First-principles data

Q: What does DFT (PBEsol) give for AlPOTe3 [P1]?
A: The electron band mass is 0.43 m_e.

Q: What does optB88-vdW give for ordered Rb0.5Na0.5LiS [P4mm]?
A: The electron band mass is 0.35 m_e.

Task: estimate the r2SCAN+D3(BJ) result for Sn2HfGeP4 [Cm].
Answer: electron band mass 0.57 m_e

Q: What does DFT (PBEsol) give for ordered K0.5Rb0.5IO3 [Pm]?
A: The electron band mass is 0.44 m_e.